- CaO6Sn2Sr (Pmn21, No. 31): r2SCAN pressure coefficient dω/dp of the highest optical phonon 6.7 cm-1/GPa, mode Grüneisen parameter of the highest-frequency phonon 1.49, lowest mode gamma of vibrations at 50 cm-1 or higher 0.4, bulk modulus 163 GPa